r2SCAN+rVV10 gives PbSnI6 [R3] (remark: doubtful: it includes the strain energy of another functional's geometry) a ΔHf of -0.8 eV atom⁻¹.
PBE gives a phosphorus-on-germanium substitution (site 2 of 6) in Sn2Ge3Si3 [P1] (1/12 substitution) a density of states N(E) averaged over approximately EF ± 0.4 eV of 0.124 states/eV per atom.
MACE-MPA-0 (machine-learned potential) predicts that a neutral Te vacancy (site 4 of 4) in WMo3Te8 [P-6m2] (36-atom cell, from the pure elements) (remark: doubtful: it includes the strain energy of another functional's geometry) has a ΔEf of 2.2 eV.
PBE gives an oxygen-on-nitrogen substitution (site 4 of 4) in HfTi2N3 [P2/m] (1/12 substitution) a density of states N(E) averaged over approximately EF ± 0.4 eV of 0.421 states/eV per atom.
PBE+D4 gives the (0001) surface of 4H-Cu [P63/mmc] (14.7 Å film) a density of states N(E) averaged over approximately EF ± 0.2 eV of 0.337 states/eV per atom.
r2SCAN+D3(BJ) gives YOI [P4/nmm] an incompressibility of 36 GPa.
revPBE predicts that MgAgLuB6 [Amm2] has a calculated energy band gap of 0.0 eV.
PBE gives a slab cut parallel to the (001) plane of W2MoSi6 (film thickness ca. 10 Å, Miller indices {100} in the underlying tetragonal lattice, Hf substitution at the outermost W positions) a density of states N(E) averaged over approximately EF ± 0.2 eV of 0.448 states/eV per atom, an electron spin polarization in an energy window around EF of 19.43 % and a largest atomic spin magnetic moment of 0.157 μ_B.
LDA predicts that a neutral O vacancy (next to 2 Ge and 1 Sn) in SnGe2SiO8 [C2/m] (36-atom cell) has an average nearest-neighbor outward relaxation at the defect site of -0.129 Å and a maximum atomic displacement in the host lattice of 0.525 Å.
PBEsol predicts that CdZnSeTe (11-20) [P3m1] (6.4 Å thick) has a calculated smallest valence-to-conduction band gap at the same k-point of 1.829 eV.
PBE gives FeO (101) [P42/mmc] (4.9 Å thick) (remark: not the ground state) a net magnetic moment μ of 1.5 μB per atom.
PBEsol gives Sc2Ta2AlGa3Si4 [C2] a density of states N(E) averaged over approximately EF ± 0.4 eV of 0.645 states/eV per atom.